the reaction Rh(cyclo[CH2CH2CHCHCH2CHCHCH])(Cp)* → Rh(Cp)* + cyclo[CH2CH2CHCHCH2CHCHCH]* on Rh(100) by harmonic transition-state theory on RPBE//rev-vdW-DF2 (remark: an adsorbate's ring lies on the surface, and has nearly left its metal; close to its periodic image, so may depend on the cell's size; DFT didn't follow the whole path; an earlier saddle may be higher) => log10 of the forward rate coefficient in s⁻¹ at 200 °C 4.2, log10 of the forward rate coefficient in s⁻¹ at 300 °C 5.6, log10 of the forward rate coefficient in s⁻¹ at 400 °C 6.6